Simulation summary

Within r2SCAN+rVV10, initially clean α-Al₂O₃(1-102) after 1:2 replacement of oxygen by chlorine (4.1 O nm⁻² replaced) (A = 1.22 nm² per surface cell) (remark: a rebuilt layer, which a real surface needn't reach) is found to have a mean Bader charge before the modification (lifted surface Al bonded to 2 Cl of the added atoms) of 2.58 e and a mean Bader charge after the modification (lifted surface Al bonded to 2 Cl of the added atoms) of 2.53 e.